Calculated properties

At the HSE level, C6H8N2O4 (space group P21/c) shows a calculated bandgap of 4.6 eV.